Calculated properties

MgHfZn (space group P4/nmm), (100) surface, 8.0 Å film
functional: r2SCAN meta-GGA
work function: 3.5 eV

(110)-oriented Fe2NiAs surface (space group I-4, #82), 12.9 Å thin film
functional: optB88-vdW
work function: 4.5 eV

(101)-oriented Ta3WMn2 surface (space group P4/mmm, #123), 11.7 Å thin film
functional: SOGGA
work function: 4.1 eV

(110)-oriented Fe5PtPd3Ni surface (space group P4mm, #99), 3.7 Å thin film
functional: r2SCAN meta-GGA
work function: 4.6 eV

(010)-oriented Sr2Ag2Ge surface (space group C2/c, #15), 8.9 Å thin film
functional: HSE06 hybrid DFT
work function: 2.9 eV

LaIrGe2, slab cut parallel to the (001) plane, ≈9-Å-thick layer
functional: BLYP
work function: 3.4 eV

(010)-oriented Nb2Co3Ag surface (space group Ama2, #40), 12.4 Å thin film
functional: vdW-DF-cx
work function: 3.7 eV

Ta2WMn, slab cut parallel to the (100) plane, approx. thickness: 9 Å, orientation: {110} (parent cubic basis)
functional: r2SCAN meta-GGA
work function: 4.8 eV

(110)-oriented VCr surface (space group Imma, #74), 5.8 Å thin film
functional: r2SCAN meta-GGA
work function: 3.9 eV

(10-10)-oriented Sc2Fe3Al surface (space group P6_3/mmc, #194), 4.3 Å thin film
functional: PBEsol+SOC
work function: 3.3 eV

Ti3AgTe6 (space group R-3), (11-20) surface, 13.1 Å film
functional: HSEsol
work function: 5.1 eV

(10-10)-oriented Ba2Ag3In6 surface (space group P-62m, #189), 7.4 Å thin film
functional: r2SCAN meta-GGA
work function: 3.0 eV

(110)-oriented CrNi5 surface (space group P4/mmm, #123), 5.2 Å thin film
functional: DFT (PBEsol)
remark: doubtful
work function: 4.9 eV

TaSn2 (space group P6422), (0001) surface, 7.4 Å film
functional: HSE06 hybrid DFT
work function: 4.3 eV

(010)-oriented LaPtGeSi surface (space group P2_1/m, #11), 13.0 Å thin film
functional: r2SCAN meta-GGA
work function: 3.9 eV

(110)-oriented Y4AgZn surface (space group P4/mmm, #123), 10.0 Å thin film
functional: DFT-LDA
work function: 3.3 eV

(11-20)-oriented YPt2Al surface (space group R-3m, #166), 6.5 Å thin film
functional: DFT (PBEsol)
work function: 4.1 eV

(10-10)-oriented Y4Zn3Sn surface (space group R-3m, #166), 7.3 Å thin film
functional: HSE06 hybrid DFT
work function: 3.3 eV

(110)-oriented TiCoNiZn surface (space group F-43m, #216), 4.1 Å thin film
functional: OFR2
work function: 4.2 eV

Mg2Sc3Ni2, slab cut parallel to the (110) plane, ≈11-Å-thick layer, indices in the ordered crystal's lattice basis
functional: r2SCAN meta-GGA
remark: doubtful
work function: 3.6 eV

Mn3B4 (space group Immm), (100) surface, 5.8 Å film
functional: DFT (PBEsol)
work function: 4.9 eV

MgAg3 (space group P63/mmc), (0001) surface, 4.7 Å film
functional: HSE06 hybrid DFT
remark: doubtful
work function: 4.0 eV

(101)-oriented ordered Ba2As0.5P0.5 surface (space group P4/mmm, #123), 17.6 Å thin film
functional: r2SCAN+D3(BJ)
work function: 2.0 eV

TaNbMoMn (space group P4mm), (110) surface, 8.8 Å film
functional: r2SCAN meta-GGA
remark: doubtful: the cells may be in different spin or electronic states, so their differences needn't come from the stated change
work function: 4.6 eV